First-principles data

Compound	System	Theory	Remark	Molecular adsorption energy (negative if bound) [eV]
amorphous SiO₂ with 4.1×10¹⁴ OH/cm²	ZrCl4 adsorbed on a full inhibitor layer of (dimethylamino)trimethylsilane (bound by SiMe3(NMe2) + H* → SiC3H9* + C2H7N; 2.8 per nm²), A = 1.45 nm² per cell	ωB97M-V//r2SCAN+rVV10	not checked against measurements; one patch of a glass that a learned potential made; the slab has a lower form	-0.65